formula	space group	theory	result
NbHfVC₃	P-3m1	PBEsol	elastic constant C33 524.7 GPa; elastic constant C44 231.8 GPa; Poisson's ratio (Hill) 0.214; longitudinal acoustic velocity (polycrystalline average) 7.803 km s⁻¹; aggregate shear-wave velocity V_S 4.708 km s⁻¹; elastic Debye temperature θ_D 704.8 K
Ga₆InP₄Sb₃	Cm	PBEsol	frequency of the lowest Γ-point optical mode (negative values denote imaginary frequencies) 33.57 1/cm
Ge₃SSe₅	P3m1	r2SCAN+D3(BJ)	density ρ 5.324 g/cm³; mean nearest-neighbour distance 2.525 Å; lattice parameter a 3.564 Å; unit cell dimension c 18.29 Å; average distance from the Ge site to its 6 nearest neighbors 2.529 Å
WRu2Zn	Fm-3m	RPA@r2SCAN	ΔH_f -0.14 eV/atom